Calculated properties

- monoclinic Cs2AcNpSe4 (cesium actinium neptunium selenide) (space group P2/m), 237Np Mössbauer parameters: r2SCAN+rVV10 Np isomer shift relative to NpAl2 25 mm/s
- monoclinic Sr2UNpN6 (strontium uranium neptunium nitride) (space group C2/m), 237Np Mössbauer parameters: r²SCAN Np isomer shift relative to NpAl2 -74 mm/s
- rhombohedral Cs2Zn3NpF12 (cesium zinc neptunium fluoride) (space group R-3m), 237Np Mössbauer parameters: r²SCAN Np isomer shift relative to NpAl2 -6 mm/s
- monoclinic Rb3Cr2NpSe6 (rubidium chromium neptunium selenide) (space group C2/m), 237Np Mössbauer parameters: r2SCAN+rVV10 Np isomer shift relative to NpAl2 15 mm/s